VRhIr2 (space group Amm2) by DFT (r2SCAN) => mean Bader effective charge QB of V 1.36 e, mean Bader effective charge QB of Rh -0.28 e, mean Bader effective charge QB of Ir -0.54 e